## tetragonal AgLuFr₂I₂Br₄ (space group I4/mmm)
r2SCAN+SOC results
remark: doubtful: the cell and its end members may not have kept one structure
ΔH_mix relative to Fr₂LuAgBr₆ (Fm3̄m) and Fr₂LuAgI₆ (Fm3̄m): 6.563 meV per atom